- Y-segregated Σ5(310) GB in Ag: VASP (PBEsol) GB energy -0.083 J/m^2, interfacial separation energy 2.39 J/m^2, energy of segregation of the least tightly bound solute -1.17 eV, grain-boundary expansion e_GB 1.19 angstrom
- Ag Σ5(310) with O and Sc: our DFT code (PBE) GB energy -1.73 J/m^2, interfacial separation energy 1.05 J/m^2, grain-boundary expansion e_GB 1.55 angstrom
- Hf-segregated Σ11 (113) Au GB: DFT (PBE) GB energy 0.033 J/m^2, interfacial separation energy 1.77 J/m^2, energy of segregation of the least tightly bound solute -0.250 eV, grain-boundary expansion e_GB 0.562 angstrom
- W Σ5(310) with two B: VASP (PBEsol) GB energy -2.42 J/m^2, grain-boundary embrittlement energy E_emb -0.979 eV per solute, grain-boundary expansion e_GB 0.463 angstrom
- Ir Σ5(210) with two B: our DFT code (PBE) GB energy 0.209 J/m^2, ΔE_seg -1.40 eV per solute, grain-boundary expansion e_GB 0.567 angstrom
- Al Σ5(210) with Cu and Mg: our DFT code (PBE) GB energy 0.121 J/m^2, ΔE_seg -0.453 eV per solute, grain-boundary expansion e_GB 1.22 angstrom
- Ca-segregated Σ11 (113) Au GB: VASP (PBEsol) GB energy 0.084 J/m^2, interfacial separation energy 2.08 J/m^2, energy of segregation of the least tightly bound solute -0.198 eV, grain-boundary expansion e_GB 0.649 angstrom
- P-segregated Σ5(310) GB in Pd: VASP (PBEsol) GB energy -0.203 J/m^2, ΔE_seg -1.91 eV per solute, energy of segregation of the least tightly bound solute -1.91 eV